DFT results

amorphous oxide with a metal composition of In:Ga:Zn = 3:2:1, Ga atom (neighbours O at 1.79, 1.80, 1.83 and 1.95 Å; nearest metal In at 3.02 Å; 2.36 Å from the defect) at interstitial H (charge +1; as a hydroxyl; nearest metals Ga at 2.4 Å, In at 2.5 Å, In at 2.8 Å, In at 2.9 Å and In at 3.0 Å) by LAK on r2SCAN geometries (remark: such values missed their lab check; a learned potential made the glass) → quadrupole interaction constant C_Q of the ⁷¹Ga nucleus 27.3 MHz, EFG tensor asymmetry 0.52
zircon-type HfSiO₄, Cd substituting for Hf by r2SCAN → Cd–O nearest-neighbour bond length for charge 0 2.15 Å, cadmium displacement from the lattice site in the 0 charge state 0.23 Å, Cd–O nearest-neighbour bond length for charge -1 2.20 Å, cadmium displacement from the lattice site in the -1 charge state 0.05 Å, Cd–O nearest-neighbour bond length for charge -2 2.22 Å, cadmium displacement from the lattice site in the -2 charge state 0.00 Å
non-crystalline In-Ga oxide of metal composition In:Ga = 2:1, O atom (bonded to 1 In and 2 Ga; 3.02 Å from the defect) at an O vacancy holding one H (charge +1; as H on metal; the missing O was bonded to 2 In and 2 Ga; nearest metals Ga at 2.0 Å, In at 2.0 Å, In at 2.2 Å, Ga at 2.5 Å and Ga at 3.7 Å) by r2SCAN (remark: not checked against measurements; a learned potential made the glass; without the cell's charged background, about 0.2 eV higher per unit of positive charge; with the core hole its sign may differ) → initial-state O 1s binding energy relative to the average for oxygen in the defect-free film 0.01 eV, O 1s binding energy shift in the initial-state approximation, relative to the same atom without the defect 0.06 eV
beta-Ga₂O₃, Au substituting for Ga, Ga site in a shell of 6 O, mean radius 2.00 Å, charge states +1 and 0 with net moments of 1 μB and 0 μB respectively by HSE06 (remark: such values missed their lab check) → E(q = +1, Req of q = 0) − E(q = +1, Req of q = +1) 1.10 eV, Huang–Rhys factor in charge state +1, starting from the geometry of charge state 0 25, effective phonon frequency ħΩ for charge state +1 in the +1/0 configuration coordinate diagram 38 meV, E(q = 0, Req of q = +1) − E(q = 0, Req of q = 0) 1.22 eV, Huang–Rhys factor in charge state 0, starting from the geometry of charge state +1 31, effective phonon frequency ħΩ for charge state 0 in the +1/0 configuration coordinate diagram 34 meV
hexagonal 2H-MoS₂ (P63/mmc) with S sites 2.08% occupied by O (7.7×10²⁰ dopants/cm³), ordered uncharged dopants in a bulk layered crystal, r2SCAN+rVV10-optimized lattice of the undoped material, spin-orbit effects ignored by LAK on r2SCAN+rVV10 geometries (remark: not checked against measurements) → ΔEV on doping (host-core aligned) 0.020 eV, remaining spectral weight at the top of the valence band 98 %, fraction of the valence band edge state on oxygen 1.0 %, dopant-induced CB edge shift (host-core reference) 0.031 eV, unfolded weight at the conduction band edge Ec 94 %, O-projected weight of the conduction-band edge 0.4 %
free-standing (-111) slab of monoclinic (P21/c) HfO₂ with 3 cation layers, surface loading of 4 H₂O for every 44 Å² of each face by r2SCAN+rVV10 (remark: the same calculation in HSE06 missed its lab check; some molecules are loosely bound and turn easily; sensitive to the arrangement of H; the k-mesh can miss a band edge) → ionisation energy from the bulk band edge (mean of both faces) 5.49 eV
amorphous In-Ga-Zn oxide (In:Ga:Zn = 1:2:1), In atom (bonded to 5 O; 3.81 Å from the defect) at an O vacancy holding one H (charge +1; as H on metal; the missing O was bonded to 2 Ga and 1 Zn; nearest metals Ga at 1.7 Å, Zn at 2.2 Å, Ga at 2.9 Å, Ga at 3.0 Å and Zn at 3.3 Å) by LAK on r2SCAN geometries (remark: such values missed their lab check, which had only other elements; a learned potential made the glass; includes a lasting rearrangement of the glass) → ¹¹⁵In C_Q 88 MHz
4H-SiC (space group P63mc), Pd on Si's site, 4H polytype, charge 0, spin 1, on the hexagonal site of Si, about Cs symmetry by HSE06 (remark: the ground state is unsure) → integrated spin density summed over all C sites 1.20 electrons, integrated spin density summed over all Pd sites 0.59 electrons, integrated spin density summed over all Si sites 0.21 electrons